{"compound": "Ru", "space_group": "P63/mmc", "system": "F_i defect, at 1 bar F2, assuming no compound formation", "method": "r2SCAN meta-GGA", "remark": "not checked against measurements", "base-10 logarithm of the solid solubility of fluorine at 100 °C in atoms per matrix atom": -47.2, "base-10 logarithm of the solid solubility of fluorine at 400 °C in atoms per matrix atom": -28.2, "base-10 logarithm of the solid solubility of fluorine at 800 °C in atoms per matrix atom": -19.3}
{"compound": "gas-phase dissociative ionization e⁻ + ZrCl3(StBu) → ZrCl2(StBu) + Cl⁺ + 2 e⁻", "method": "B2GP-PLYP-D3(BJ)//ωB97X-D3(BJ)", "remark": "not checked against measurements", "minimum energy thermochemically required for the reaction at 0 K [eV]": 17.99}
{"compound": "gas-phase dissociative electron attachment e⁻ + Ge(OH)(dmap) → Ge(dmap) + OH⁻", "system": "dmap: 1-dimethylamino-2-propoxo", "method": "ωB97M-V//ωB97X-D3(BJ)", "remark": "not checked against measurements", "minimum energy thermochemically required for the reaction at 0 K [eV]": 2.72}
{"compound": "the reaction Si(CH3)(OC(CH3)(CHC(CH3)(O)))* → acac* + SiCH3* on Mo(110)", "system": "acac: acetylacetonate", "method": "r²SCAN+rVV10//rev-vdW-DF2", "remark": "not checked against measurements", "ΔE_rxn (species adsorbed separately) [eV]": -0.83}
{"compound": "amorphous 2:3:1 indium-gallium-zinc oxide", "system": "O atom (bonded to 1 In and 2 Ga at 1.85 to 2.12 Å), quenched structure 1, no defects", "method": "LAK on r²SCAN geometries", "remark": "such values missed their lab check; a learned potential made the glass", "¹⁷O C_Q [MHz]": 4.30}
{"compound": "amorphous 2:1:3 indium-gallium-zinc oxide", "system": "In atom (bonded to 5 O and 1 H; to 6 O without the defect; 2.26 Å from the defect) at an O vacancy holding one H (charge +1; as H on metal; the missing O was bonded to 2 In and 1 Zn; nearest metals Zn at 1.8 Å, In at 2.0 Å, In at 2.3 Å, In at 3.3 Å and Zn at 3.5 Å)", "method": "r2SCAN meta-GGA", "remark": "not checked against measurements; a learned potential made the glass; without the cell's charged background, about 0.2 eV higher per unit of positive charge; with the core hole its sign may differ", "initial-state In 1s core-level binding energy shift relative to the In average in the defect-free film [eV]": -0.26, "initial-state indium 1s core-electron binding energy minus that of the same atom without the defect [eV]": 0.68}
{"compound": "step in which adsorbed CH3CH(CH3)NCHCHO and adsorbed O react to give adsorbed CH3CH(CH3)NCHCO and adsorbed OH on Ni(111)", "method": "rev-vdW-DF2", "remark": "not checked against measurements", "ΔE_rxn (species adsorbed separately) [eV]": -0.02}
{"compound": "AlLu2Ni2", "space_group": "Immm", "system": "crystal structure from r²SCAN, cell edges a, b, c in order of increasing length", "method": "r²SCAN + SOC", "(ρ₀λ)_a, constant mean free path [×10⁻¹⁶ Ω m²]": 9.26, "(ρ₀λ)_b, constant mean free path [×10⁻¹⁶ Ω m²]": 28.7, "c-axis ρ₀λ figure of merit in the constant-mean-free-path approximation [×10⁻¹⁶ Ω m²]": 13.4, "ρ·λ (constant-MFP model, with ρ taken as 3/Tr σ) [×10⁻¹⁶ Ω m²]": 13.8}
{"compound": "B2 PtSc", "space_group": "Pm-3m", "system": "r2SCAN-relaxed structure", "method": "r²SCAN + SOC + Boltzmann transport with a constant relaxation time", "remark": "the same calculation in r2SCAN missed its lab check on Hall coefficients for a constant mean free path; the lattice has imaginary phonons at 295 K in one or more functionals", "ordinary low-field Hall coefficient RH at 295 K (negative for electrons) [×10⁻¹⁰ m³/C]": 0.265}
{"compound": "Co", "space_group": "P63/mmc", "system": "suspended 0.46 nm diameter [2-1-10]-oriented nanowire, 4-atom repeat unit", "method": "RPBE on rescaled PBEsol geometries", "remark": "this method missed its lab check on elements' work functions", "workfunction ϕ [eV]": 4.07}
{"compound": "adsorbed CO2 on Ni–Si-terminated NiSi(010) (lattice constants ordered b < a < c)", "method": "RPBE//rev-vdW-DF2", "remark": "the same calculation in rev-vdW-DF2 missed its lab check on binding energies", "harmonic Gibbs free energy of adsorption at 10 Pa and 200 °C [eV]": 0.76, "harmonic Gibbs free energy of adsorption at 10 Pa and 300 °C [eV]": 1.00, "harmonic Gibbs free energy of adsorption at 10 Pa and 400 °C [eV]": 1.24}
{"compound": "1,2,4-triazole adsorbed on amorphous Si3N4 with 4.3 NH2 and 4.3 NH per nm²", "system": "molecularly adsorbed at 0.86 per nm²", "method": "r²SCAN+rVV10", "remark": "one small patch, and a learned potential made the glass; the surface is metastable, as it has a lower form", "deformation energy of the substrate [eV]": 0.16, "molecular deformation energy on adsorption [eV]": 0.04, "interaction energy between the deformed adsorbate and the deformed surface [eV]": -1.29, "Ec^nl contribution to E_ads [eV]": -0.29}